Calculated properties

1. MgZn₄Se₅ in #156: DFT-HSE06 calculated E_gap 2.57 eV
2. Ca2GaSnN in P21/m: Boltzmann equation in the hybrid HSE06 (remark: without scattering by electrons; metallic, and in good metals electrons carry most of the heat; the lattice part leaves out scattering by electrons, so may be too high) HSE06 Boltzmann-transport lattice thermal conductivity anisotropy (highest/lowest direction) at room temperature 2.17, phonon thermal conductivity κph in the direction where it is lowest, from the Boltzmann equation with HSE06 at room temperature 1.12 W m-1 K-1, HSE06-BTE ⟨κl⟩ at room temperature 1.79 W m-1 K-1, average lattice thermal conductivity at room temperature for a grain size of 50 nm (HSE06) 1.1 W m-1 K-1
3. hcp gadolinium metal(0001) slab: DFT-r2SCAN surface energy 0.91 J m-2
4. MgBe₂Te₃ in #36, temperature: 300: DFT-HSE06 κL,c (300 K, BTE, HSE06) 19.01 W m-1 K-1